First-principles data

With r²SCAN, we obtain for a Zn atom (bonded to 5 O; 2.60 Å from the defect) at interstitial H (charge +1; as a hydroxyl; nearest metals Ga at 2.3 Å, Ga at 2.4 Å, Zn at 2.6 Å, Zn at 2.6 Å and Ga at 2.9 Å) in non-crystalline InGaZnO₄ (remark: not checked against measurements; a learned potential made the glass; without the cell's charged background, about 0.2 eV higher per unit of positive charge; with the core hole its sign may differ) an initial-state Zn 1s binding-energy shift (relative to its element's mean in the defect-free film) of 0.15 eV and an initial-state Zn 1s binding-energy shift (relative to the same atom without the defect) of 0.07 eV.